Computed values

OFR2 gives WPt5Zn4 (P4/mmm) a DOS within ~0.2 eV of E_F of 0.338 states/eV per atom. r2SCAN gives the (100) facet of Hf2RuSi2 (P4/mbm) (18.8 Å thick film) a DOS within ~0.2 eV of E_F of 0.456 states/eV per atom. LDA gives the (001) facet of Sr2TcO4 (I4/mmm) (19.2 Å thick film) a DOS within ~0.2 eV of E_F of 0.331 states/eV per atom. vdW-DF3-opt1 predicts that the (110) surface of RuIrCuAl (P4mm) (6.1 Å film) has a DOS within ~0.2 eV of E_F of 1.052 states/eV per atom. LDA gives the (110) facet of Sn3Se4 (C2/m) (11.5 Å thick film) a DOS within ~0.2 eV of E_F of 0.177 states/eV per atom. HSE06 predicts that a (110) surface slab of WMoGe4 (thickness: approx. 9 Å) has a DOS within ~0.2 eV of E_F of 0.420 states/eV per atom. PBEsol gives a (100) surface slab of SnTe5 (~11 Å thick, outermost Te replaced by S) a DOS within ~0.2 eV of E_F of 0.455 states/eV per atom. v2-sregTM predicts that the (010) surface of CoNiAs (Pnma) (5.2 Å film) has a DOS within ~0.2 eV of E_F of 0.722 states/eV per atom.